- orthorhombic CS<sub>2</sub> [Cmce], +4.5% (010) biaxial strain, out-of-plane dimension fixed: r2SCAN+D3(BJ) energy relative to the unstrained cell 3.706 meV/atom, mean in-plane stress, positive in tension 0.441 GPa